Calculated properties

Within r²SCAN, the rubidium lithium zinc oxide RbLiZnO2 in C2/m, No. 12 is found to have a formation enthalpy of -1.7 eV atom⁻¹. Within GGA-PBEsol, a bismuth-for-tellurium substitution (Bi_Te) (site 2 of 4) in a sheet of tantalum molybdenum telluride TaMoTe4 (1 in 24) is found to have a near-Fermi-level density of states (DOS, window half-width ≈ 0.4 eV) of 0.369 states/eV per atom. The (100) surface of Ir2PdSi2 in P4/mbm (10.5 Å film) was studied in GGA-PBEsol, where its surface energy equals 2.3 J/m^2. Within r2SCAN+rVV10, a neutral vacancy on the boron sublattice (V_B) in iron nickel boride Fe7NiB4 in Amm2, No. 38 (36-atom cell) is found to have a near-Fermi-level density of states (DOS, window half-width ≈ 0.4 eV) of 0.494 states/eV per atom, a spin polarization near the Fermi level of -41.93 %, a net spin magnetic moment per cell of 51.27 μ_B and a maximum site-projected spin moment of 2.831 μ_B. CNb3Si in Cmcm, No. 63 was studied in DFT-LDA, where its near-Fermi-level density of states (DOS, window half-width ≈ 0.4 eV) equals 0.445 states/eV per atom. MgZn3SeSTe2 in C2 was studied in HSE, where its average distance from Se to its 4 nearest neighbors equals 2.529 Å and its average distance from S to its 4 nearest neighbors equals 2.423 Å. Within r²SCAN, an antimony-for-tellurium substitution (Sb_Te) (site 1 of 3) in magnesium cadmium telluride MgCd5Te6 in P-4m2, No. 115 (1 in 12) is found to have a lattice constant a of 4.582 Å, a unit-cell edge length c of 19.96 Å, an average distance from the dopant site to its 4 nearest neighbors of 2.795 Å and a relative change in volume per atom of -0.240 %. Within WC, a (100)-oriented surface of NbMo intermetallic in P4/nmm, No. 129 (6.8 Å film) is found to have a workfunction of 4.6 eV.